Computed values

r2SCAN run on MoO3 [Cc] finished: electronic permittivity = 5.26, lowest optical vibration at Γ = 66 cm⁻¹, highest vibration at Γ, with the longitudinal shift = 1025 cm⁻¹, mean frequency of the polar vibrations = 107 cm⁻¹; vs measured: MoO3 (Pnma): electronic permittivity 5.31
PBEsol run on monoclinic wolframite scandium orthoniobate finished: electronic permittivity = 5.47, lowest optical vibration at Γ = 136 cm⁻¹, highest vibration at Γ, with the longitudinal shift = 834 cm⁻¹, mean frequency of the polar vibrations = 248 cm⁻¹
r2SCAN run on La2Sn2O7 (lanthanum stannate) [Fd-3m, cubic] finished: electronic permittivity = 4.19, lowest optical vibration at Γ = 68 cm⁻¹, highest vibration at Γ, with the longitudinal shift = 686 cm⁻¹, mean frequency of the polar vibrations = 186 cm⁻¹
r2SCAN run on ScSiO2(PO4) [P1, triclinic] finished: electronic permittivity = 2.54, lowest optical vibration at Γ = 74 cm⁻¹, highest vibration at Γ, with the longitudinal shift = 1247 cm⁻¹
r2SCAN run on Na3VO4 (trisodium vanadate) [P-42_1c, tetragonal] finished: electronic permittivity = 2.72, lowest optical vibration = 35 cm⁻¹, highest vibration at Γ, with the longitudinal shift = 922 cm⁻¹, polar coupling factor 1/ε∞ − 1/ε0 = 0.236
r2SCAN run on LuInF6 [R-3] finished: electronic permittivity = 2.05, lowest optical vibration at Γ = 73 cm⁻¹, highest vibration at Γ, with the longitudinal shift = 611 cm⁻¹
r2SCAN run on NaBa2Nb3O10 [I-4m2, tetragonal] finished: electronic permittivity = 4.29, lowest optical vibration = 56 cm⁻¹, highest vibration at Γ, with the longitudinal shift = 954 cm⁻¹
r2SCAN run on Ca2TiGeO6 [P2_1/c, monoclinic] finished: electronic permittivity = 4.82, lowest optical vibration at Γ = 105 cm⁻¹, highest vibration at Γ, with the longitudinal shift = 829 cm⁻¹, lowest polar vibration = 105 cm⁻¹, static birefringence = 5.28
r2SCAN run on NaBBr4 [P2_1/m, monoclinic] finished: electronic permittivity = 2.83
r2SCAN run on Na2Ti4O9 [C2/m] finished: electronic permittivity = 4.97, lowest optical vibration = 68 cm⁻¹, highest vibration at Γ, with the longitudinal shift = 948 cm⁻¹, frequency of Na in step with its own copies = 149 cm⁻¹
r2SCAN run on Ba3SnS4 [R3m, rhombohedral] finished: electronic permittivity = 5.25, lowest optical vibration at Γ = 51 cm⁻¹, highest vibration at Γ, with the longitudinal shift = 270 cm⁻¹, mean frequency of the polar vibrations = 112 cm⁻¹
r2SCAN run on hexagonal lithium cadmium borate finished: electronic permittivity = 3.15, lowest optical vibration at Γ = 49 cm⁻¹, highest vibration at Γ, with the longitudinal shift = 1359 cm⁻¹
r2SCAN run on Li3Sn3AsP2 [P31m, trigonal] finished: electronic permittivity = 10.56, lowest optical vibration = 57 cm⁻¹, highest vibration at Γ, with the longitudinal shift = 329 cm⁻¹, frequency of Li in step with its own copies = 206 cm⁻¹
r2SCAN run on NaBeF3 [Cc] finished: electronic permittivity = 1.67
r2SCAN run on Tl3ScF6 [R-3, rhombohedral] finished: electronic permittivity = 3.14, lowest optical vibration = 45 cm⁻¹, top vibration frequency = 509 cm⁻¹
r2SCAN run on TlCuThTe3 [Cmcm, orthorhombic] finished: electronic permittivity = 9.64
r2SCAN run on Bi2Ge3O9 [P6_3/m, hexagonal] finished: electronic permittivity = 3.73, lowest optical vibration at Γ = 56 cm⁻¹, highest vibration at Γ, with the longitudinal shift = 909 cm⁻¹
HSE06 run on CdNb2O6 (cadmium metaniobate) [P-3, trigonal] finished: electronic permittivity = 4.35, lowest optical vibration at Γ = 123 cm⁻¹, highest vibration at Γ, with the longitudinal shift = 814 cm⁻¹
r2SCAN run on SrHgTi2O6 [Pmc21] finished: electronic permittivity = 5.95, lowest optical vibration = 56 cm⁻¹, highest vibration at Γ, with the longitudinal shift = 799 cm⁻¹, largest principal refractive index = 2.51, largest principal Born charge of Ti = 6.57 e
PBEsol run on Be2Al2S5 [C2, monoclinic] finished: electronic permittivity = 5.37, lowest optical vibration at Γ = 149 cm⁻¹, highest vibration at Γ, with the longitudinal shift = 622 cm⁻¹, mean frequency of the polar vibrations = 347 cm⁻¹
r2SCAN run on HgMoO4 (mercuric molybdate) [C2/c, monoclinic] finished: electronic permittivity = 4.95, lowest optical vibration at Γ = 64 cm⁻¹, highest vibration at Γ, with the longitudinal shift = 960 cm⁻¹
r2SCAN run on Ba2ScSbO6 [Fm-3m, cubic] finished: electronic permittivity = 4.20
r2SCAN run on Li2SeI6 [C2/m, monoclinic] finished: electronic permittivity = 7.30
r2SCAN run on KBi(IO3)4 [Cc, monoclinic] finished: electronic permittivity = 4.20